DFT results

Calculations on cubic CsRbPtI6 (space group F-43m, cubic) (-1.6% biaxial strain in the (111) plane) with r²SCAN yield a mean atomic volume of 41.0 Å^3/atom.
Calculations on CuPt-ordered GaP0.5As0.5 (-0.75% biaxial strain in the (11-20) plane) with GGA-PBEsol yield a mean atomic volume of 21.1 Å^3/atom.
Calculations on orthorhombic Ba2SrTi3O9 (space group Cmmm, orthorhombic) (at 10 GPa) with GGA-PBE yield a mean atomic volume of 12.2 Å^3/atom.
Calculations on orthorhombic TiMo (space group Cmmm, orthorhombic) with GGA-PBE yield a mean atomic volume of 16.0 Å^3/atom.